First-principles data

Compound & Symmetry & System & Method & Calculated energy band gap [eV] \\
\hline
tetragonal Sr₂HfZrO₆ & P4/mmm & - & HSE06@PBE & 5.36 \\
Mg2Ti3O8 & P63mc & - & r2SCAN+rVV10 & 3.06 \\
Ag3Cu3GaSb & R3m & - & LAK & 0.00 \\
orthorhombic Hf₃TiO₈ & Cmmm & - & DFT-HSE06 & 4.32 \\
trigonal Al₆N₃P₂As & P3m1 & using the Ga₆N₃P₂As cell parameters & DFT-HSE06 & 0.00 \\
rhombohedral InGaAl₂O₆ & R3 & uniaxial strain ∥ [0001]: +2.4%, transverse dimensions constant & DFT-PBE & 2.96 \\
trigonal Cd₂SSe & P3m1 & (0001) in-plane biaxial strain of -3% & HSE06@PBE & 1.51 \\
tetragonal Sr₂Sn₂O₅Te & I422 & 2 GPa & DFT-HSE06 & 0.00 \\